According to RPBE on r²SCAN+rVV10 geometries, a shorted FeCAP made of (001)-oriented Pca21 HfO2 and (0001)-oriented, boron-terminated TiB2 electrodes (tFE = 8 cation layers, TiB2 (AlB2 type) strained to the FE, abrupt interfaces, single domain, P referenced to Fm-3m fluorite) (remark: the same calculation in HSE06 missed its lab check) has an n-type SBH (polarization away from the interface) of 2.31 eV, an electron barrier Φe at the interface with positive bound polarization charge of 2.80 eV, a Φp (P pointing away from the interface) of 2.35 eV and a hole Schottky barrier height with polarization pointing toward the interface of 1.86 eV.
At the r²SCAN+rVV10 level, tetragonal (P42/nmc) HfO2 co-doped with 6.25 at.% Ba and 6.25 at.% Mo (cation basis) (no applied stress, one SQS realization with cell contents Hf28Ba2Mo2O64) (remark: this method missed its lab check; the tetragonal cell is distorted, and is tetragonal only on average) shows a mean static relative permittivity at constant strain of 33.7, a lowest eigenvalue of the clamped static dielectric tensor of 23.1, a median principal value of the static relative permittivity tensor, constant strain of 35.5 and an ε_max^S (static, largest principal value) of 42.6.
At the rev-vdW-DF2 level, CH3C(CH2)CH3(ads) → CH3C(CH2)CH2(ads) + H(ads) on the Ru(10-15) surface (remark: this method missed its lab check) shows a forward barrier Ea,fwd, referenced to the adsorbed reactant of 0.14 eV and an apparent activation barrier, referenced to the gas-phase reactant of -1.66 eV.
According to rev-vdW-DF2//r²SCAN+rVV10, the etch step (*O)2SiF2 + F(g) → (*O)SiF3 + *O• (F• breaking the Si-O back bond, from the Si side; once the site has reacted with 1 HF) on α-cristobalite SiO2(101) at a surface fluorine density of 4.9 nm⁻² (cell area 1.63 nm²) (remark: not checked against measurements) has an E_ads before reaction (negative = bound) of -0.21 eV, a ΔE_rxn (separated reactants → product) of -0.99 eV and a reaction energy relative to the separated reactants, at the most favorable site found of -1.22 eV.
At the ωB97M-V without VV10//ωB97X-D3(BJ) level, gaseous IrFCl2 (name: dichlorofluoroiridium) shows a total dipole moment of 1.50 D.
According to ωB97M-V//ωB97X-D3(BJ), the gas-phase reaction Sn(NH2)4⁻ → Sn(NH2)3 + NH2⁻ (remark: not checked against measurements) has a fragmentation energy at 0 K of 2.49 eV.
At the DFT-PBEsol level, the fcc Cu(111) / L10 TiAl(101) junction (listed bottom to top, common cell with 18:7 surface unit cells, peak strain 1%, successive crystals' close-packed directions rotated 19°) (remark: the same calculation in r2SCAN missed its lab check; an idealized interface) shows a Cu/TiAl work of adhesion, Cu lower and TiAl upper of 3.14 J m⁻².
At the DFT-r2SCAN level, an O atom (neighbours Ga at 1.80 Å (which has 3 O), Zn at 1.89 Å (4 O), Zn at 1.96 Å (4 O); 2.88 Å from the defect) at an O vacancy holding one H (charge 0; as H on metal; the missing O was bonded to 1 Ga and 3 Zn; nearest metals Ga at 1.6 Å, Zn at 1.8 Å, Zn at 2.2 Å, Zn at 3.7 Å and Zn at 3.8 Å) in InGaZnO4 (amorphous, low density, 4.75 g/cm³) (remark: a learned potential made the glass; this form is never the stable one in HSE06) shows a l = 0 component of the spin population in the atom's PAW augmentation sphere of 0.007 electrons and a p spin population ρp inside the atom's PAW sphere of 0.080 electrons.
At the PW6B95-D3(BJ)//ωB97X-D3(BJ) level, an intermediate in the gas-phase ligand-exchange reaction TaI5 + AlCl3 → TaClI4 + AlCl2I (spin singlet, original and newly formed bonds coexisting) (remark: not checked against measurements) shows a ΔH(298 K) relative to separated reactants of -102.9 kJ/mol.
At the DFT-r2SCAN level, C at the Mo/β-Si3N4 coincidence phase boundary, (110) plane of Mo against (0001) plane of β-Si3N4 (most open Mo site, solute density 1/1.05 nm⁻², coincidence cell 15:2, twist 19.5°, ε(Si3N4) = 3.6%, 1.5%) (remark: not checked against measurements; an idealized interface, with no sites tried inside the Si3N4; the solute relaxes over 1 Å off that site) shows a ΔE_seg from a bulk Mo interstitial site (negative = attractive) of -0.82 eV.
According to RPBE//rev-vdW-DF2, CH3CC* → CH3C* + C* on Ru/Si-terminated RuSi(110) (CsCl structure) (remark: a much lower path may exist) has a forward barrier Ea,fwd, referenced to the adsorbed reactant of 1.84 eV.
According to rev-vdW-DF2, the breakup of a C6 chain into CCCCC and atomic carbon (all adsorbed) on the (321) face of molybdenum (chain-C6: a chain of bare carbon atoms) has a C–C distance at the transition state (breaking bond) of 2.23 Å, a magnitude of the TS imaginary frequency with the slab atoms held fixed of 273 1/cm, a transition-state net Bader charge of the adsorbate of -3.81 e and a zero-point energy contribution to the forward activation barrier of -0.03 eV.
At the r²SCAN-D4/SMD//B3LYP-D4 level, the aqueous cleavage of the B-O bond of B(OH)2-OPO(OH)2 (a cluster model of borophosphosilicate glass) by HF (with 3 extra explicit water molecules and 1 M etchant, via an associative route) (remark: this method missed its lab check; the change with temperature is unreliable) shows a log10 of the per-bond transition state theory rate in s⁻¹ at 80 °C in 1 M etchant of 9.0.
According to transition-state theory on rev-vdW-DF2//r²SCAN+rVV10, the reaction Mo(CO)6 → Mo(CO)5* + CO* (dissociative adsorption) on Al(111) surface, no adsorbates or surface termination groups (surface supercell of 1.10 nm²) (remark: r2SCAN+rVV10 missed its lab check on barriers) has a log10(k/s⁻¹) from the adsorbed state at 300 °C of 6.2 and a log10(k/s⁻¹) from the adsorbed state at 400 °C of 7.1.
According to PBEsol on r²SCAN+rVV10 geometries, the rutile polymorph of TiO2 ((110) film strained 50% of the way to the lattice of IrO2, space group Cmm2, the ideal rutile cell's axes a ≤ b) (remark: this method missed its lab check) has a high-frequency dielectric constant along a of 7.54, an ε∞ along b of 7.54 and a clamped-ion dielectric constant in the c direction of 8.33.
At the ωB97X-D3(BJ) level, the post-reaction complex of the ligand exchange IrCl3 + Zn(C2H5)2 → Ir(C2H5)Cl2 + Zn(C2H5)Cl in the gas phase (in the S = 1 spin state) shows an Ir–Cl separation for the bond that undergoes scission in the reaction of 2.45 Å, an Ir-Cl Mayer bond order (bond broken by the reaction) of 0.46, a Zn–C separation for the bond that undergoes scission in the reaction of 4.95 Å, a Zn-C Mayer bond order (bond broken by the reaction) of 0.00, an Ir-C internuclear distance for the bond formed in going from reactants to products of 2.03 Å and a MBO(Ir–C) for the bond formed during the reaction of 0.99.
At the r²SCAN+rVV10 level, polar orthorhombic (Pca21) ZrO2 with Ce on 25% of the cation sites (stress-free, one quasi-random Zr24Ce8O64 cell, uniform polarization reversal through the tetragonal structure) (remark: not checked against measurements; the polar phase is strongly distorted; the path passes a structure below both polar states) shows a ferroelectric switching barrier of 2.8 meV per formula unit.
According to PBE0-D3(BJ)//ωB97X-D3(BJ), the gas-phase dissociative electron attachment e⁻ + GePhCl3 → GeCl3 + Ph⁻ (remark: not checked against measurements) has a thermodynamic energy threshold E_thr at 0 K of 2.69 eV.
According to binary-encounter-Bethe (BEB) theory on Hartree-Fock orbitals with an ωB97M-V threshold, gaseous GaCpCl2 (name: dichloro(cyclopentadienyl)gallium) (remark: not checked against measurements) has a σ_ion (total, electron impact, 10 eV) of 0.184 Å², a σ_ion (total, electron impact, 12 eV) of 0.828 Å², a σ_ion (total, electron impact, 15 eV) of 2.74 Å², a σ_ion (total, electron impact, 20 eV) of 6.89 Å², a σ_ion (total, electron impact, 30 eV) of 12.8 Å² and a σ_ion (total, electron impact, 50 eV) of 17.8 Å².
At the PBEsol on r²SCAN geometries level, the point defect Ag_Ti in Ti2AlC [P6_3/mmc] (remark: not checked against measurements) shows a dissolution energy of Ag with elemental bulk Ag and Ti as reference states of 3.60 eV.
At the r²SCAN+rVV10//rev-vdW-DF2 level, a layer of oxygen atoms adsorbed on the silicon-terminated (021) face of ZrSi2 (indexed with c < a < b) (A = 0.92 nm²) (remark: not checked against measurements; the surface itself rearranges; may be far too high, as forms that rebuild the surface were set aside) shows a mean formation energy per adsorbate at 15.3 per nm², against O2(g) of -3.97 eV and a mean formation energy per adsorbate at 17.5 per nm², against O2(g) of -3.99 eV.
At the DFT-r2SCAN level, a Zn atom (bonded to 4 O; 2.09 Å from the defect) at an O vacancy holding one H (charge +1; as H on metal; the missing O was bonded to 2 In and 1 Zn; nearest metals In at 2.0 Å, Zn at 2.1 Å, In at 2.2 Å, In at 3.1 Å and Zn at 3.7 Å) in amorphous In-Zn-O with In:Zn = 1:1 (remark: not checked against measurements; a learned potential made the glass; without the cell's charged background, about 0.2 eV higher per unit of positive charge; with the core hole its sign may differ) shows a Zn 1s binding energy shift without final-state effects, relative to the Zn average in the defect-free film of 0.25 eV and a change in the atom's initial-state Zn 1s binding energy on introducing the defect of 0.42 eV.
According to transition-state theory on r²SCAN+rVV10, the etch step HF(g) → F (on 1 Hf) + H (on 1 O) (HF splitting its H-F bond, starting over Hf and O) on amorphous HfO2 surface bearing 6.7 OH per square nanometre (cell area 1.19 nm²) (remark: not checked against measurements; one patch of a glass that a learned potential made) has a log10(k/s⁻¹) from the adsorbed state at 25 °C of 9.7, a log10(k/s⁻¹) from the adsorbed state at 250 °C of 10.8 and a log10(k/s⁻¹) from the adsorbed state at 600 °C of 11.4.
At the CCSD(T)//ωB97X-D3(BJ) level, the CoF⁺ + OH⁻ channel in the electron-impact ion-pair dissociation of gas-phase CoF(OH) (remark: not checked against measurements) shows a thermodynamic energy threshold E_thr at 0 K of 11.22 eV.
At the r²SCAN+rVV10 level, tetragonal (P42/nmc) ZrO2 co-doped with 6.25 at.% Sc and 6.25 at.% V (cation basis) (no applied stress, one SQS realization with cell contents Zr28Sc2V2O64) shows an ECN(Sc) of 6.4, an average bond length of Sc of 2.169 Å, an ECN(Zr) of 6.5, an average bond length of Zr of 2.143 Å, an ECN(V) of 4.0 and an average bond length of V of 1.744 Å.
According to ωB97M-V//ωB97X-D3(BJ), the gas-phase dissociation W(CO)3⁺ → W(CO)2 + CO⁺ (remark: not checked against measurements) has a fragmentation energy at 0 K of 9.05 eV.
At the CCSD(T)//ωB97X-D3(BJ) level, the gas-phase dissociation Ge(O)H2 → GeH2 + O (remark: not checked against measurements) shows a BDE(0 K) of 4.63 eV.
According to PBEsol + Landauer transport, the P-decorated Σ3(112)/[1-10] STGB in fcc-Cu (on Cu sites, solute coverage 3.19 atoms/nm²) (remark: the same calculation in r2SCAN missed its lab check on pure metals' clean boundaries; may not be converged) has an increase in resistance-area product over the clean boundary of 0.246 fΩ m², an ASR (area-specific resistance) of 0.350 fΩ m², a mean electron reflection probability of 28.3 % and a Landauer conductance per unit cross-sectional area of 0.8091 ×10¹⁵ S/m².
According to LAK + a wind-force scattering model, the jump of one solute Al atom into a neighboring Nb vacancy in Nb [Im-3m] (2.86 Å jump with fractional vector 0.5, 0.5, 0.5) (remark: the same calculation in r2SCAN missed its lab check; its sign is often wrong in transition metals) has an electron-wind coefficient K = Z*_wind ρ for current along the jump (negative for a push along the electron flow) of 63 micro-ohm cm.
According to DFT-r2SCAN, the point defect Ce_Zr in monoclinic ZrO2 has a Bader charge of the Ce atom in charge state +2 of 2.40 e, a Bader charge of the Ce atom in charge state 0 of 2.41 e and a Bader charge of the Ce atom in charge state -1 of 2.13 e.
According to ωB97M-V without VV10//ωB97X-D3(BJ), gaseous Nb(NEt2)3 (name: tris(diethylamido)niobium) has a total dipole moment of 0.73 D.
At the B2GP-PLYP-D3(BJ)//ωB97X-D3(BJ) level, CF3CN → CF3C + N (gas phase) (parent molecule: trifluoroacetonitrile) (remark: not checked against measurements) shows a BDE(0 K) of 9.24 eV.